First-principles data

r²SCAN predicts that EuYIn (P6_3/mmc, #194) has a maximum on-site magnetic moment of 6.99 μ_B, a magnetic polarization J of 0.93 T, a Fermi-level spin polarization magnitude of 35 % and an energetic preference for ferromagnetism over the lowest-lying alternative ordering of 14 meV per magnetic atom. r2SCAN+rVV10 predicts that PbGe2I6 (P-31m, #162) has a formation energy of -0.4 eV atom⁻¹. optB86b-vdW predicts that Tl2BaTe2 (R-3m) has a formation energy of -0.9 eV atom⁻¹. r²SCAN gives V2WRe(331) surface (Fm-3m, #225) an E_surf of 3.7 J m⁻². r2SCAN+U predicts that Cu20NbO12(AsO4)7 (P1, #1) has a density of 5.30 g/cm³ and an energy relative to the most stable decomposition products of 21 meV/atom. r²SCAN predicts that ScNi12Sn3 (P4/mmm, #123) has a density of 9.18 g/cm³, an energy relative to the most stable decomposition products of 26 meV/atom, a cohesive energy of the solid of 4.51 eV atom⁻¹ and a DOS(E_F) of 0.57 per eV per atom. r2SCAN+U gives Mg24HgZn4Ni3O32(103) surface (I4/mmm, #139) (remark: may be polar) an E_surf of 1.6 J m⁻². r2SCAN+rVV10 gives CdAsP (P4_12_12, #92) a density of 4.85 g/cm³, an energy relative to the most stable decomposition products of 32 meV/atom and a cohesive energy of the solid of 2.77 eV atom⁻¹. r2SCAN+rVV10 predicts that Bi24WSb7Te48 (Cm) has a density of 7.12 g/cm³, an energy relative to the most stable decomposition products of 74 meV/atom and a cohesive energy of the solid of 2.78 eV atom⁻¹. r2SCAN+U predicts that In2V2O7 (C2/m, #12) (remark: the magnetic order is undecided) has a maximum on-site magnetic moment of 0.87 μ_B, a magnetic polarization J of 0.16 T and an energetic preference for ferromagnetism over the lowest-lying alternative ordering of 0.0 meV per magnetic atom. r²SCAN predicts that La28Pd11As (Cm, #8) has an atomic volume of 31 Å3/atom. DD-RSH-CAM predicts that zabuyelite (Li2CO3) has a calculated DD-RSH-CAM direct–fundamental gap difference E_g,dir − E_g of 0.12 eV.